We ran HSE on NbLu2LiO6 (P21/c) (-0.8% equibiaxial strain in (010)) and found that its longest Lu–neighbour distance in the first coordination sphere is 2.746 Å and its (010) out-of-plane strain is 0.479 %.
We ran HSE on Sr2LuBiO6 (C2/m) (-0.8% biaxial strain in the (010) plane) and found that its longest Lu–neighbour distance in the first coordination sphere is 2.196 Å and its (010) out-of-plane strain is 0.562 %.
When VLuO3 perovskite (at p = 10 GPa) is calculated with r²SCAN, the longest Lu–neighbour distance in the first coordination sphere is 2.596 Å and the volume change is -4.404 %.
We ran r²SCAN on FeLuGe2 (Cmcm) (-4.5% equibiaxial strain in (001)) and found that its longest Lu–neighbour distance in the first coordination sphere is 3.418 Å and its (001) out-of-plane strain is 6.718 %.
When VNbLu2O8 (C2) (at p = 4.5 GPa) is calculated with GGA-PBEsol, the longest Lu–neighbour distance in the first coordination sphere is 2.384 Å and the volume change is -2.837 %.
When Lu2ZnNi2 (Immm) (-4.5% uniaxial strain along [100]) is calculated with r²SCAN, the longest Lu–neighbour distance in the first coordination sphere is 3.417 Å and the average strain perpendicular to the loading direction is 1.920 %.
We ran HSE on thortveitite-type lutetium pyrosilicate (at p = 3 GPa) and found that its longest Lu–neighbour distance in the first coordination sphere is 2.261 Å and its volume change is -1.864 %.
When Lu2OS2 (P21/c) (at p = 7.5 GPa) is calculated with r²SCAN, the longest Lu–neighbour distance in the first coordination sphere is 2.205 Å and the volume change is -6.248 %.
We ran r²SCAN on Lu2SSe2 (Immm) (-2% uniaxial strain along [001]) and found that its longest Lu–neighbour distance in the first coordination sphere is 2.797 Å and its average strain perpendicular to the loading direction is 0.291 %.